Simulation summary

outward diffusion of S at the Al-terminated RuAl(100) surface, 1.4 S atoms/nm², from its most stable site up to 2.15 Å deep to that on the surface / rev-vdW-DF2 (remark: not checked against measurements; a host atom moved far off its site; metastable, as a structure with a displaced host atom lies over 1 eV lower; the saddle leads to a state with a displaced host atom) / overall barrier (without zero-point energy) 0.82 eV / zero-point correction to the barrier -0.01 eV / rate prefactor (300 °C) 3.8e+12 s⁻¹
thermally activated ALD of Mo on molybdenum (110) with a MoOCl4 half-cycle followed by the AlH3(N(CH3)3) half-cycle, doses: 10 Pa for 2 s then 100 Pa for 10 s, with 5 s purges / a mean-field microkinetic model on r²SCAN+rVV10//rev-vdW-DF2 (worse than guessing on published processes) (remark: this model missed its lab check; saturation is unsure, as dense layers rebuild the surface; no growth of Mo, with solid Al2O3 favoured; that may be false, as this functional puts deposition too far uphill; the co-reactant alone keeps depositing its own metal) / net Mo growth per cycle (100 °C) 0.00 atoms/nm² / net Mo growth per cycle (300 °C) 0.00 atoms/nm² / net Mo growth per cycle (400 °C) 0.00 atoms/nm²